cubic Ti6InBi intermetallic (space group Pm-3), neutral vacant indium site (Va_In), supercell of 32 atoms
functional: PBEsol
average DOS within approximately ±0.4 eV of the Fermi level: 1.552 states/eV per atom

Mo3SnS6Se2 (space group P3m1)
functional: GFN1-xTB (tight binding)
average DOS within approximately ±0.4 eV of the Fermi level: 0.116 states/eV per atom

cubic barium titanium tin oxide (Ba2TiSnO6) (space group Fm-3m)
functional: DD-RSH-CAM
remark: doubtful: the step to a band edge, which was taken from another method's bands, may not hold here
calculated VBM–CBM gap: 6.15 eV

monoclinic palladium niobium sulfide (PdNb2S6) (space group C2/m), neutral vacant sulfur site (Va_S) (site 1 of 3), supercell of 27 atoms
functional: HSE06
average DOS within approximately ±0.4 eV of the Fermi level: 0.232 states/eV per atom

wolframite-type GaNbO4
functional: SevenNet-0 (machine-learned potential)
Hill shear modulus: 63.85 GPa
isotropic Young's modulus in the Voigt–Reuss–Hill (VRH) scheme: 171.0 GPa
maximum zone-centre phonon frequency ω_max of the modelled cell: 764.4 cm⁻¹
polycrystalline Poisson's ratio ν (Hill average): 0.339
polycrystalline P-wave velocity: 6.791 km/s
shear sound speed (polycrystalline): 3.352 km/s

monoclinic Co4PdNi3 intermetallic (space group C2/m), (010) face, film thickness 6.3 Å
functional: r2SCAN
average DOS within approximately ±0.2 eV of the Fermi level: 0.886 states/eV per atom
spin polarisation near the Fermi level: -65.13 %
highest spin moment of any atom: 2.148 Bohr magnetons

tetragonal ScMo2Al4 intermetallic (space group I4/mmm), neutral interstitial carbon atom (C_i), supercell of 28 atoms
functional: vdW-DF3-opt2
average DOS within approximately ±0.4 eV of the Fermi level: 0.462 states/eV per atom

tetragonal yttrium bismuth oxide (Y2BiO2) (space group I4/mmm), bismuth-site germanium (Ge_Bi), 1 out of 5
functional: MACE-MPA-0 (machine-learned potential)
substitution energy E_sub: 0.88 eV

triclinic barium indium nitride (Ba9In4N) (space group P-1), neutral antisite barium on the indium sublattice (Ba_In), 28-atom supercell, referenced to the pure elements
functional: rev-vdW-DF2
remark: doubtful: it includes the strain energy of another functional's geometry
energy of formation: 1.41 eV

NaSbSeS (space group P2/m)
functional: PBEsol
effective mass of electrons: 0.20 m0

tetragonal strontium gold aluminum antimonide (Sr2Au3Al4Sb) (space group P-4m2), gold-site indium (In_Au) (4-fold site), 1 out of 12
functional: LDA
average DOS within approximately ±0.4 eV of the Fermi level: 0.400 states/eV per atom

monoclinic Ca3Cu3Zn8 intermetallic (space group C2/m)
functional: PBEsol
average DOS within approximately ±0.4 eV of the Fermi level: 0.422 states/eV per atom

orthorhombic ScHf3Pt2 intermetallic (space group Pmc21), (110) face, film thickness 7.9 Å
functional: r2SCAN
work function Φ: 3.32 eV

monoclinic indium gallium aluminum antimonide (In3GaAl2Sb6) (space group P2), neutral vacant indium site (Va_In) (site 1 of 2), 24-atom supercell, referenced to the pure elements
functional: r2SCAN+D4
energy of formation: 2.76 eV

tetragonal Hf5Ru4In intermetallic (space group P4/mmm)
functional: PET-OMat-S (machine-learned potential)
Hill shear modulus: 65.10 GPa
isotropic Young's modulus in the Voigt–Reuss–Hill (VRH) scheme: 169.5 GPa
single-crystal elastic constant C11: 302.4 GPa
single-crystal elastic constant C12: 77.97 GPa
single-crystal elastic constant C13: 98.62 GPa
single-crystal elastic constant C33: 168.7 GPa

tetragonal Sc5PtNi4 intermetallic (space group P4/mmm)
functional: MACE-MPA-0 (machine-learned potential)
Hill shear modulus: 44.54 GPa
isotropic Young's modulus in the Voigt–Reuss–Hill (VRH) scheme: 118.1 GPa
single-crystal elastic constant C11: 174.3 GPa
single-crystal elastic constant C12: 78.89 GPa
single-crystal elastic constant C13: 82.21 GPa
single-crystal elastic constant C33: 179.2 GPa

orthorhombic barium lanthanum telluride (BaLa2Te4) (space group Cmcm)
functional: revPBE0
calculated largest spacing between adjacent energy levels near the Fermi level: 2.066 eV
calculated E_gap (HOMO-LUMO): 2.066 eV

HPbSeBr (space group C2/m), Te substituting for Br, 1 in 6
functional: rVV10
substitution energy E_sub: 2.34 eV

PtCu2Al (space group C2/m), (010) surface, 6.9 Å film
functional: HSE06
remark: doubtful: it includes the strain energy of another functional's geometry
surface energy: 1.88 J/m²

Ti2TaNi (space group P4/mmm), (110) surface, 4.2 Å film
functional: r2SCAN
average DOS within approximately ±0.2 eV of the Fermi level: 1.337 states/eV per atom

VCr5 (space group Cmmm)
functional: LDA (VWN)
average DOS within approximately ±0.4 eV of the Fermi level: 0.651 states/eV per atom

Cs2IrCl4Br2 (space group I4/mmm), (100) surface, 3.7 Å film
functional: r2SCAN
magnetic moment per atom: 0.11 μB per atom

orthorhombic Sr2ZnAsSb (space group Cmc21)
functional: PET-OMat-S+D3(BJ) (machine-learned potential)
average volume per atom: 29.1 Å^3/atom

MgCu2SiSe4 (space group Pmn21), Bi substituting for Si, 1 in 4
functional: r2SCAN
total magnetization of the cell: 1 Bohr magnetons
highest spin moment of any atom: 0.112 Bohr magnetons

hexagonal yttrium gold silicide (YAuSi) (space group P-62m), (10-10) face, film thickness 12.0 Å
functional: r2SCAN+rVV10+SOC
calculated VBM–CBM gap: 0.00 eV

yttrium iridium silicide (Y2IrSi2), (100)-oriented slab, about 13 Å thick, orientation given in the ordered crystal's axes, with lanthanum in place of the outermost yttrium
functional: HSE06
calculated VBM–CBM gap: 0.00 eV

cubic Nb2MoCo intermetallic (space group Fm-3m)
functional: HSE06
calculated VBM–CBM gap: 0.00 eV

gillardite (H6Cu3NiO6Cl2), neutral vacant oxygen site (Va_O), supercell of 36 atoms
functional: GW (G₀W₀@r2SCAN)
remark: doubtful
calculated largest spacing between adjacent energy levels near the Fermi level: 1.786 eV
calculated E_gap (HOMO-LUMO): 1.786 eV

cubic PtCu3 intermetallic (space group Pm-3m), platinum-site gold (Au_Pt), 1 out of 8
functional: HSE06
average DOS within approximately ±0.4 eV of the Fermi level: 0.226 states/eV per atom

BaAl2Ga2O7 (space group P63/m)
functional: PBEsol
⟨ε∞⟩: 3.524
directionally averaged long-wavelength refractive index: 1.877
linear birefringence (e-ray index minus o-ray index): 0.011

tetragonal ytterbium nickel phosphide (YbNi4P2) (space group P42/mnm), (001) face, film thickness 5.3 Å
functional: HSE06
work function Φ: 3.93 eV

rhombohedral Zr4Co7Ge3Si3 (space group R3m), neutral antisite silicon on the cobalt sublattice (Si_Co) (6-fold site), 34-atom supercell, referenced to the pure elements
functional: r2SCAN
energy of formation: 2.87 eV